DFT results

pristine (100) face of TiN, ordered monolayer of the phosphonic acid C4H11O3P (R-PO(OH)2 → RPO3* + H2, R = butyl); r2SCAN+rVV10 on rev-vdW-DF2 geometries (remark: not checked against measurements; a small difference, which magnifies errors); energy change per molecule added on taking the packing density from 3.20 to 3.74 per nm² (negative if energy is released) -1.0 eV; energy change per molecule added on taking the packing density from 3.74 to 4.48 per nm² (negative if energy is released) -2.6 eV
amorphous InGaZnO4 with a low mass density of 5.53 g cm⁻³, In atom (bonded to 5 O; 2.81 Å from the defect) at an O vacancy holding one H (charge -1; as H on metal; the missing O was bonded to 3 In and 1 Ga; nearest metals Zn at 1.4 Å, In at 1.8 Å, In at 2.3 Å, Ga at 3.0 Å and Ga at 3.5 Å); HSE06 on r2SCAN geometries (remark: such values missed their lab check, which had only other elements; a learned potential made the glass; metals trap two of the electrons, and in HSE06 such forms are almost never as stable as charge +1; includes a lasting rearrangement of the glass; the sign means little, as η is near 1); ¹¹⁵In nuclear quadrupole coupling constant (C_Q) -205 MHz
gaseous Al(CH3CH(CH2)CH3)2(EtCp), 10 Pa in 100 Pa of N2; unimolecular rate theory on PBE0-D3(BJ) (remark: the same calculation in ωB97M-V missed its lab check on main-group rates); log10 of the total unimolecular decomposition rate constant in s⁻¹ at 100 °C, one-step channels -5.9; log10 of the total unimolecular decomposition rate constant in s⁻¹ at 200 °C, one-step channels -1.8; log10 of the total unimolecular decomposition rate constant in s⁻¹ at 300 °C, one-step channels 0.9; log10 of the total unimolecular decomposition rate constant in s⁻¹ at 400 °C, one-step channels 2.7; temperature at which the total single-step unimolecular decomposition rate constant reaches 0.01 s⁻¹ 195 °C
CHCHCHCHCH adsorbed on the (10-12) facet of TaSi2 with Si as the terminating layer; r2SCAN+rVV10//rev-vdW-DF2 (remark: the same calculation in rev-vdW-DF2 missed its lab check); formation energy (reference species: CH4(g), H2(g)) 5.58 eV
aminated m-HfO2(001) with 3.8 bridging NH2/nm² and 3.8 bridging OH/nm², O atom (bonded to H and C; donating an H bond to O) of intact adsorbed acetic acid, adsorbate coverage of 0.95 per nm²; r2SCAN+rVV10 (remark: the surface is metastable, as it has a lower form; at best metastable, as a reacted form is lower; a bond of the surface opens); bond length d(O-H) 0.98 angstrom; bond length d(O-C) 1.40 angstrom; H···A contact length of the donated hydrogen bond (A = O) 2.07 angstrom; z coordinate relative to the highest non-hydrogen atom of the slab without adsorbate 1.6 angstrom
rutile (TiO2), K interstitial defect (K_i); r²SCAN; Bader charge on K for defect charge state q = +1 0.78 e
gaseous TaF(OH)⁺, triplet, cation of: fluoro(hydroxo)tantalum; B2GP-PLYP-D3(BJ)//ωB97X-D3(BJ) (remark: the singlet is spin-contaminated, so the true gap is probably about twice this); singlet–triplet splitting ΔEST (singlet minus triplet, no ZPE) 0.16 eV
Al2O3 on Ga-terminated GaAs(001), mean line of the regular Al atoms inside the amorphous Al2O3 in a stack; r2SCAN ΔSCF on HSE06 geometries (remark: one small model of the interface); Al 2p binding energy relative to the GaAs VBM, calibrated to one measured peak 74.91 eV
ordered Hf0.5Zr0.5O2 (space group P2_1, no. 4), As interstitial defect (As_i), ordered phase of the alloy; G0W0@r2SCAN + r2SCAN relaxation energies (remark: a lower state may be missing; the host's gap may be too narrow; not converged with the cell's size; not checked against measurements); transition level ε(3+/1+) measured from the VBM 3.06 eV
CH3NCH(O)O* fragmentation step giving CH3N* + HCOO* on an Cu(111) slab; harmonic transition-state theory on r2SCAN+rVV10//rev-vdW-DF2 (remark: the same calculation in rev-vdW-DF2 missed its lab check on barriers); base-10 logarithm of the forward reaction rate constant in s⁻¹ at 200 °C 8.9; base-10 logarithm of the forward reaction rate constant in s⁻¹ at 300 °C 9.7; base-10 logarithm of the forward reaction rate constant in s⁻¹ at 400 °C 10.2; log10 of the reverse rate constant in s⁻¹ at 300 °C, per site at unit coverages -0.8
adsorbate-free Ir (111) facet, C atom (in C3H9AlN; bonded to 3 H and N; one of 3 alike) of reacted AlH3(NMe3) (split into C3H9AlN (on Ir) and 3 × H (on Ir)), adsorbate coverage of 0.98 per nm²; r2SCAN ΔSCF on r2SCAN+rVV10 geometries (remark: not checked against measurements; other products may be lower); initial-state part of the C 1s shift (relative to C bonded to 3 H and N in gaseous AlH3(NMe3), after adding the adsorbate-free surface's work function) 2.72 eV
gas-phase reaction MnCp(CO)2(thf) → MnCp(CO)2 + THF, thf: tetrahydrofuran; a collision-limit estimate on PBE0-D3(BJ) (remark: not checked against measurements; a ground state's spin is unsure; at the collision or kT/h limit); log10 of an upper bound on the high-pressure rate constant in s⁻¹ at 200 °C 13.0; log10 of an upper bound on the high-pressure rate constant in s⁻¹ at 300 °C 13.1; log10 of an upper bound on the high-pressure rate constant in s⁻¹ at 400 °C 13.1
Lu1 Ni1 Pb1 (space group P-62m, no. 189), r²SCAN geometry; HSE06 + Boltzmann transport with a constant mean free path (remark: not checked against measurements); orbital contribution to the transverse MR ratio (3-axis avg., B·λ = 100 T·nm) 1.3 %; orbital contribution to the transverse MR ratio (3-axis avg., B·λ = 1000 T·nm) 38 %; three-axis-averaged longitudinal orbital magnetoresistance at Bλ = 100 T·nm 0.61 %; three-axis-averaged longitudinal orbital magnetoresistance at Bλ = 1000 T·nm 15 %
As1 Ga1 (space group F-43m, no. 216), periodically ordered alloy containing 1 Al_Ga per 4 Ga lattice sites, neutral Ga3AlAs4 supercell, space group P-43m; r²SCAN; lattice constant a_avg expressed for the parent unit cell 5.672 angstrom; volume change per Al atom relative to the pure host 0.2 Å³
the Σ3 (7 7 -11)/(-5 -5 13)[1-10] asymmetric tilt grain boundary in fcc Rh; RPBE (remark: the same calculation in r2SCAN missed its lab check); grain boundary energy 1.041 J/m²
process MoF2(NH2)(g) + e⁻ → MoF(NH2)(g) + F⁺(g) + 2e⁻; ωB97M-V//ωB97X-D3(BJ) (remark: not checked against measurements); reaction threshold energy from thermochemistry at 0 K 22.96 eV
elementary step Ru(CH3C(CH2)C(CH2)CH2)_ad → Ru_ad + CH3C(CH2)C(CH2)CH2_ad on aluminum-terminated RuAl(100); harmonic transition-state theory on r2SCAN+rVV10//rev-vdW-DF2 (remark: the same calculation in rev-vdW-DF2 missed its lab check on barriers; DFT didn't follow the whole path); base-10 logarithm of the forward reaction rate constant in s⁻¹ at 200 °C -1.7; base-10 logarithm of the forward reaction rate constant in s⁻¹ at 300 °C 1.0; base-10 logarithm of the forward reaction rate constant in s⁻¹ at 400 °C 2.9; log10 of the reverse rate constant in s⁻¹ at 300 °C, per site at unit coverages 8.8
SiOCH model surface of methylated a-SiO2 (2.8 Si-CH3/nm², 1.4 OH/nm²), reaction O-H* + Ru(EtCp)2 → O-Ru(EtCp)* + EtCpH (Ru(EtCp)2 = bis(ethylcyclopentadienyl)ruthenium) at a full inhibitor layer of benzoic acid (bound by PhCOOH + OH* → C7H5O2* + H2O; 0.7 per nm²), supercell area 1.45 nm², p_gas = 10 Pa; transition-state theory on rev-vdW-DF2//r2SCAN+rVV10 (remark: not checked against measurements; an unconfirmed saddle; one patch of a glass that a learned potential made; the separated products may be too high; the slab may have a lower form; with estimated vibrations); log10 of the net rate per site in s⁻¹ at 150 °C, for this reaction in the absence of competing ones -23.9; log10 of the net rate per site in s⁻¹ at 250 °C, for this reaction in the absence of competing ones -18.5; log10 of the net rate per site in s⁻¹ at 350 °C, for this reaction in the absence of competing ones -14.9
elementary step cyclo[CH2CH2CH2CH2CH]_ads → cyclo[CH2CH2CH2CHCH]_ads + H_ads at the Si-terminated NbSi2(10-12) surface; optB88-vdW//rev-vdW-DF2 (remark: the same calculation in rev-vdW-DF2 missed its lab check); intrinsic activation energy of the surface step, from the adsorbed reactant 1.16 eV
Ti3Al (space group P63/mmc), randomly placed Ti vacancies, 6.2 per 100 lattice sites, or 8% of the Ti sites, atoms at rest, averaged over directions; PBEsol + Kubo-Greenwood (remark: not checked against measurements; unreliable and perhaps mostly an artifact, as the method gives even the perfect crystal a sizable resistivity; the host has few or slow carriers, so it may be off severalfold); electrical resistivity in the T → 0 limit 179 uOhm cm; residual electrical resistivity normalized by defect concentration 29 μΩ cm per % of sites
the reaction CHNH* → CH* + NH* on Ni/Si-terminated NiSi(111); r2SCAN+rVV10//rev-vdW-DF2 (remark: the same calculation in rev-vdW-DF2 missed its lab check); intrinsic activation energy of the surface step, from the adsorbed reactant 1.01 eV
4H-SiC, substitutional Pt on the Si site (Pt_Si), polytype 4H, h-type Si site, defect charge -1, unpaired electrons: 3, carrier scattering omitted, 1E20 defects/cm3, temperature 300 K, relaxation-time approx.; PBEsol (partly with r2SCAN force constants) + T-matrix and Boltzmann transport (remark: the same calculation in r2SCAN missed its lab check on dopants that give free carriers; the defect's scattering is probably a little low; leaves out scattering by the defect's spin or reorientation; from a small supercell, whose images affect the defect strongly); frequency below which phonons carry 50% of the heat 5.7 THz; phonon mean-free-path threshold below which 50% of heat conduction occurs 110 nm
product-side complex on the gas-phase ligand-exchange pathway from IrF6 + SiH2Cl2 to IrClF5 + SiH2ClF, quartet spin state; PBE0-D3(BJ)//ωB97X-D3(BJ) (remark: not checked against measurements; strong spin-orbit coupling is left out); enthalpy minus the summed enthalpies of the isolated reactants, all at 298 K -77.3 kJ mol⁻¹
the gas-phase dissociative electron attachment e⁻ + SnCl3(O2CH) → SnCl2(O2CH)⁻ (rearranged) + Cl; B2GP-PLYP-D3(BJ)//ωB97X-D3(BJ) (remark: not checked against measurements); reaction threshold energy from thermochemistry at 0 K -0.60 eV
a-InGaZnO (In:Ga:Zn = 3:2:1), O atom (bonded to 2 In and 1 Ga at 1.96 to 2.09 Å), melt-quench model no. 1, without defects; r2SCAN with semicore states (remark: such values missed their lab check; a learned potential made the glass); NQCC C_Q for ¹⁷O 4.85 MHz
interlayer of carbon (11.5 atoms/nm²) sandwiched between two (111) surfaces of L1_2-ordered Al3Sc, lower layer first, close-packed directions parallel, aligned electrodes; r2SCAN + Landauer transport (remark: this method missed its lab check on sharp joins of pure metals; an idealized interface); area-specific resistance 2.96 fΩ m²; ⟨R⟩, average electron reflection probability 61.5 %; areal Landauer conductance 0.2079 ×10¹⁵ S/m²
O1 Zn1, substitutional Li on the Zn site (Li_Zn), lowest-energy configuration for each charge state; DD-r2SCAN (remark: unreliable, as a carrier is only weakly bound; not checked against measurements); dE_f/dε for biaxial strain in the (001) plane, tension positive, q = 0 48 meV/%; dE_f/dε for uniaxial stress ∥ [100] (ε > 0 in tension, q = 0, min. over orientations) 4 meV/%; highest slope of formation energy vs. tensile strain among defect orientations, uniaxial stress along [100], charge 0 17 meV/%
atomic hydrogen adsorbed on the Si-terminated (112) surface of tetragonal MoSi2 with 14.5 preadsorbed silicon atoms per nm², cell cross-section 1.24 nm^2; RPBE//rev-vdW-DF2 (remark: the same calculation in rev-vdW-DF2 missed its lab check on clean surfaces; the layer is metastable); formation energy referenced to gas-phase H2 -0.64 eV; ΔΔE_ads vs. clean surface (positive = weaker binding) -0.17 eV
Be-substituted wurtzite ZnO (4.17% cation-site substitution), unstressed, disorder represented by a single Zn46Be2O48 quasirandom cell; r2SCAN+rVV10; average effective coordination number of Zn 4.0; mean bond length around Zn 1.965 angstrom; average effective coordination number of Be 4.0; mean bond length around Be 1.691 angstrom; average effective coordination number of O 3.9; mean bond length around O 1.943 angstrom
Si–N bond cleavage by aqueous OH⁻ in the silicon nitride cluster model Si(OH)3-NHSiF3, 3 added explicit waters, c(etchant) = 1 mol/L, along the associative path; ωB97M-V/SMD//B3LYP-D4 (remark: this method missed its lab check); G_rel of the reactant complex (RC) at 25 °C, with the infinitely separated reactants set to zero -22.3 kJ mol⁻¹; Gibbs free energy of the first transition state (Si-O bond formation and H transfer) relative to the separated reactants at 25 °C 35.3 kJ mol⁻¹; relative free energy ΔG of the adduct IM1 at 25 °C (separated reactants taken as zero) 3.9 kJ mol⁻¹; TS2 free energy referenced to the free reactants (H-transfer step, T = 25 °C) 54.6 kJ mol⁻¹; ΔG of the second intermediate vs. separated reactants (adduct, 25 °C) 54.5 kJ mol⁻¹; ΔG(TS3, Si–N cleavage) vs. separated reactants at 25 °C 56.0 kJ mol⁻¹
pre-reactive complex of the abstraction AlH(CH3)2 + Cl → AlH(CH2)(CH3) + HCl in the gas phase, doublet state; ωB97X-D3(BJ); C–H distance (bond broken in the reaction) 1.09 angstrom; MBO(C–H) for the bond broken during the reaction 0.95; Cl–H separation for the bond created by the reaction 3.32 angstrom; Mayer bond order of the Cl–H bond formed in the reaction 0.00
C vacancy near the interface of SiO2 on the (0001) and (000-1) faces of 4H-SiC, SiO2/4H-SiC(000-1) (C face) interface 2, site in the 4H-SiC 5.8 Å from the interface, 4 Si neighbours; HISS (remark: one site in one model; the same calculation in HSE06 missed its lab check); defect effective U parameter centered on charge state +1 0.10 eV; defect effective U parameter centered on charge state 0 1.16 eV; defect effective U parameter centered on charge state -1 -0.13 eV